Calculated properties

According to LDA, a neutral Si vacancy (site 11 of 11) in GeSi11 (Cm) (36-atom cell) has a calculated HOMO-LUMO energy gap ΔE$_{HL}$ of 0.000 eV.
According to r²SCAN, In$_{\mathrm{Ga}}$ in D019 Ti$_3$Ga (P6$_3$/mmc, hexagonal) (1 out of 6) has a calculated HOMO-LUMO energy gap ΔE$_{HL}$ of 0.000 eV.
According to PBE0, a neutral As vacancy (next to 3 Al and 1 In) in InGaAlAs3 (P3m1) (24-atom cell) (remark: doubtful: the step to a band edge, which was taken from another method's bands, may not hold here) has a calculated HOMO-LUMO energy gap ΔE$_{HL}$ of 0.000 eV.
According to PBE, Sn$_{\mathrm{Sb}}$ (next to 1 Ga and 3 In) in ordered In$_{0.5}$Ga$_{0.5}$Sb (P3m1, trigonal) (doped with 25% tin) has a calculated HOMO-LUMO energy gap ΔE$_{HL}$ of 0.000 eV.
At the HSE06 level, Nb$_{\mathrm{Hf}}$ (next to 6 S) in ordered HfS$_{1.5}$Se$_{0.5}$ (P3m1, trigonal) (biaxial ε$_∥$ = -1.5% on (0001), doping level 1/8) (remark: doubtful: the step to a band edge, which was taken from another method's bands, may not hold here) shows a calculated HOMO-LUMO energy gap ΔE$_{HL}$ of 0.000 eV.
According to AM05, Hg$_2$ZnTe$_3$ (P1, triclinic) has a calculated HOMO-LUMO energy gap ΔE$_{HL}$ of 0.048 eV.
At the LDA+U level, V$_{\mathrm{Na}}$[0] (site 3 of 3) in Na$_{14}$Mn$_2$O$_9$ (P-3, trigonal) (periodic cell with 25 atoms) shows a calculated HOMO-LUMO energy gap ΔE$_{HL}$ of 0.338 eV.
At the GFN1-xTB (tight binding) level, In$_{\mathrm{Tl}}$ in Mo$_3$TlSe$_3$ (P6$_3$/m, hexagonal) (1 out of 4) shows a calculated HOMO-LUMO energy gap ΔE$_{HL}$ of 0.000 eV.